Simulation summary

reaction MoO2(acac)2(g) + 4 HCHO(g) → Mo(s) + 2 C2H2(g) + 10 CO(g) + 9 H2(g), acac: acetylacetonate | r2SCAN+rVV10//rev-vdW-DF2 (remark: this method missed its lab check, putting depositions too far uphill) | electronic reaction energy 18.31 eV | reaction free energy with each gas at 1 bar (200 °C) 5.29 eV | reaction free energy with each gas at 1 bar (300 °C) 3.06 eV | reaction free energy with each gas at 1 bar (400 °C) 0.81 eV
reaction Ru(CH2CHCHCH2)(PhEt)(g) + 8/7 chd(g) → Ru(s) + PhEt(g) + 38/21 C6H6(g) + 15/7 H2(g), PhEt: ethylbenzene, chd: 1,3-cyclohexadiene | RPBE//rev-vdW-DF2 (remark: this method missed its lab check, putting depositions too far uphill) | electronic reaction energy -1.77 eV | reaction free energy with each gas at 1 bar (200 °C) -3.91 eV | reaction free energy with each gas at 1 bar (300 °C) -4.27 eV | reaction free energy with each gas at 1 bar (400 °C) -4.64 eV